Calculated properties

Task: estimate the DFT-PBEsol result for Zn3Ga2Ge3N8 (P-4).
Answer: C13 144.2 GPa, C33 251.7 GPa, C44 138.3 GPa and Hill-averaged Poisson ratio 0.273

Task: estimate the DFT-PBEsol result for La2ZnIn (P4/mmm).
Answer: C13 45.34 GPa, C33 63.70 GPa, C44 38.01 GPa, Hill-averaged Poisson ratio 0.309, polycrystalline P-wave velocity 3.428 km s⁻¹ and transverse elastic wave velocity in the polycrystal 1.803 km s⁻¹

Q: What does rVV10 give for Zr3VTe8 (R-3m)?
A: The C13 is 15.73 GPa, the C33 is 37.59 GPa, the C44 is 4.02 GPa, the maximum local spin moment is 1.665 μB and the Hill-averaged Poisson ratio is 0.334.

Q: What does DFT-PBEsol give for ordered Cd0.8Zn0.2S0.8Se0.2 (R3m)?
A: The C13 is 43.49 GPa, the C33 is 102.2 GPa, the C44 is 16.39 GPa, the Hill-averaged Poisson ratio is 0.360, the polycrystalline P-wave velocity is 4.203 km s⁻¹ and the transverse elastic wave velocity in the polycrystal is 1.968 km s⁻¹.

Task: estimate the DFT-PBEsol result for Mg2Pb3S3Se2 (R-3m).
Answer: C13 47.39 GPa, C33 101.2 GPa, C44 43.05 GPa, Hill-averaged Poisson ratio 0.284, polycrystalline P-wave velocity 4.007 km s⁻¹ and transverse elastic wave velocity in the polycrystal 2.200 km s⁻¹

Task: estimate the HISS result for KAcCl4 (P4/mmm).
Answer: C13 12.88 GPa, C33 37.16 GPa, C44 8.98 GPa and Hill-averaged Poisson ratio 0.288

Q: What does DFT-PBEsol give for InSbO3 (R3m)?
A: The C13 is 39.40 GPa, the C33 is 93.11 GPa, the C44 is 16.36 GPa, the Hill-averaged Poisson ratio is 0.359, the polycrystalline P-wave velocity is 4.311 km s⁻¹ and the transverse elastic wave velocity in the polycrystal is 2.021 km s⁻¹.

Q: What does DFT-PBEsol give for Ru3Rh4Co7 (P3m1)?
A: The C13 is 160.0 GPa, the C33 is 465.1 GPa, the C44 is 107.0 GPa, the maximum local spin moment is 1.749 μB and the Hill-averaged Poisson ratio is 0.288.

Task: estimate the DFT-PBEsol result for LiTl2TiCl6 (P-3m1).
Answer: C13 0.77 GPa, C33 28.97 GPa, C44 0.68 GPa, maximum local spin moment 0.809 μB and Hill-averaged Poisson ratio 0.344

Task: estimate the DFT-PBEsol result for BaYPt2 (P4/mmm).
Answer: C13 51.63 GPa, C33 140.2 GPa, C44 21.86 GPa, Hill-averaged Poisson ratio 0.335, polycrystalline P-wave velocity 3.245 km s⁻¹ and transverse elastic wave velocity in the polycrystal 1.615 km s⁻¹

Task: estimate the DFT-PBEsol result for Co7Cu (R-3m).
Answer: C13 123.0 GPa, C33 425.4 GPa, C44 92.21 GPa, maximum local spin moment 1.675 μB and Hill-averaged Poisson ratio 0.298

Task: estimate the DFT-PBEsol result for SnGe2Se2Te (P3m1).
Answer: C13 30.23 GPa, C33 55.54 GPa, C44 34.44 GPa and Hill-averaged Poisson ratio 0.242

Q: What does DFT-PBEsol give for CaMgAu2 (P4/mmm)?
A: The C13 is 59.08 GPa, the C33 is 115.5 GPa, the C44 is 35.31 GPa, the Hill-averaged Poisson ratio is 0.321, the polycrystalline P-wave velocity is 3.428 km s⁻¹ and the transverse elastic wave velocity in the polycrystal is 1.761 km s⁻¹.

Q: What does DFT (r2SCAN) give for PdNi4 (I4/mmm)?
A: The C13 is 169.8 GPa, the C33 is 266.6 GPa, the C44 is 125.9 GPa, the maximum local spin moment is 0.829 μB, the Hill-averaged Poisson ratio is 0.310 and the polycrystalline P-wave velocity is 5.762 km s⁻¹.

Task: estimate the DFT-PBEsol result for D022 WNi3.
Answer: C13 215.8 GPa, C33 389.9 GPa, C44 159.9 GPa, Hill-averaged Poisson ratio 0.321, polycrystalline P-wave velocity 5.734 km s⁻¹ and transverse elastic wave velocity in the polycrystal 2.944 km s⁻¹

Q: What does DFT-PBEsol give for Hf2Ni2GaBi (I-42d)?
A: The C13 is 79.10 GPa, the C33 is 241.8 GPa, the C44 is 72.59 GPa, the Hill-averaged Poisson ratio is 0.261, the polycrystalline P-wave velocity is 4.510 km s⁻¹ and the transverse elastic wave velocity in the polycrystal is 2.564 km s⁻¹.

Q: What does DFT-PBEsol give for FeRhPd (P4/nmm)?
A: The C13 is 162.0 GPa, the C33 is 293.5 GPa, the C44 is 125.6 GPa, the maximum local spin moment is 2.794 μB, the Hill-averaged Poisson ratio is 0.297 and the polycrystalline P-wave velocity is 5.547 km s⁻¹.

Q: What does DFT-PBEsol give for ScZrRuAg (P4mm)?
A: The C13 is 106.4 GPa, the C33 is 129.9 GPa, the C44 is 48.33 GPa, the Hill-averaged Poisson ratio is 0.354, the polycrystalline P-wave velocity is 4.694 km s⁻¹ and the transverse elastic wave velocity in the polycrystal is 2.230 km s⁻¹.

Task: estimate the DFT-PBEsol result for Cs2Rb2HgBi2 (R-3m).
Answer: C13 5.88 GPa, C33 26.11 GPa, C44 1.98 GPa and Hill-averaged Poisson ratio 0.332

Q: What does DFT-PBEsol give for AuGaS2 (R-3m)?
A: The C13 is 54.93 GPa, the C33 is 327.8 GPa, the C44 is 8.87 GPa and the Hill-averaged Poisson ratio is 0.368.

Task: estimate the DFT-PBEsol result for SrNiAl2 (R-3m).
Answer: C13 18.77 GPa, C33 95.35 GPa, C44 21.41 GPa, Hill-averaged Poisson ratio 0.246, polycrystalline P-wave velocity 5.216 km s⁻¹ and transverse elastic wave velocity in the polycrystal 3.026 km s⁻¹

Task: estimate the DFT-PBEsol result for HfMn2Pt9 (P4/mmm).
Answer: C13 199.2 GPa, C33 348.4 GPa, C44 123.3 GPa, maximum local spin moment 3.796 μB and Hill-averaged Poisson ratio 0.323

Task: estimate the DFT-PBEsol result for PbCdZn2Se4 (I-4).
Answer: C13 45.21 GPa, C33 54.63 GPa, C44 7.55 GPa, Hill-averaged Poisson ratio 0.427, polycrystalline P-wave velocity 3.244 km s⁻¹ and transverse elastic wave velocity in the polycrystal 1.161 km s⁻¹

Task: estimate the rVV10 result for Mg2TeCl2 (R-3m).
Answer: C13 12.35 GPa, C33 33.26 GPa, C44 9.56 GPa and Hill-averaged Poisson ratio 0.263

Q: What does DFT-PBEsol give for Zn2PAt (I-42d)?
A: The C13 is 38.93 GPa, the C33 is 68.79 GPa, the C44 is 26.46 GPa, the Hill-averaged Poisson ratio is 0.316, the polycrystalline P-wave velocity is 3.476 km s⁻¹ and the transverse elastic wave velocity in the polycrystal is 1.803 km s⁻¹.

Task: estimate the DFT-PBEsol result for Ta2AuAl (P4/mmm).
Answer: C13 148.6 GPa, C33 263.7 GPa, C44 121.6 GPa, Hill-averaged Poisson ratio 0.320, polycrystalline P-wave velocity 4.484 km s⁻¹ and transverse elastic wave velocity in the polycrystal 2.308 km s⁻¹

Q: What does DFT-PBEsol give for PtNi8 (I4/mmm)?
A: The C13 is 189.0 GPa, the C33 is 319.5 GPa, the C44 is 143.9 GPa, the maximum local spin moment is 0.692 μB, the Hill-averaged Poisson ratio is 0.305 and the polycrystalline P-wave velocity is 5.782 km s⁻¹.

Task: estimate the rVV10 result for HfSeH2 (R-3m).
Answer: C13 14.31 GPa, C33 62.31 GPa, C44 12.84 GPa and Hill-averaged Poisson ratio 0.267

Task: estimate the DFT-PBEsol result for TiTaWRu (P4mm).
Answer: C13 159.5 GPa, C33 402.2 GPa, C44 94.00 GPa, Hill-averaged Poisson ratio 0.321, polycrystalline P-wave velocity 5.209 km s⁻¹ and transverse elastic wave velocity in the polycrystal 2.676 km s⁻¹

Task: estimate the DFT (r2SCAN) result for MnCo2Ga3 (P4/mmm).
Answer: C13 128.9 GPa, C33 164.8 GPa, C44 105.9 GPa, maximum local spin moment 3.336 μB, Hill-averaged Poisson ratio 0.301 and polycrystalline P-wave velocity 5.300 km s⁻¹

Q: What does DFT-PBEsol give for VFe2Pt3 (P4/mmm)?
A: The C13 is 169.1 GPa, the C33 is 376.8 GPa, the C44 is 144.4 GPa, the maximum local spin moment is 2.882 μB, the Hill-averaged Poisson ratio is 0.278 and the polycrystalline P-wave velocity is 5.163 km s⁻¹.

Task: estimate the DFT (r2SCAN) result for MnHfAs2 (P-3m1).
Answer: C13 54.04 GPa, C33 149.4 GPa, C44 74.89 GPa, maximum local spin moment 4.126 μB and Hill-averaged Poisson ratio 0.220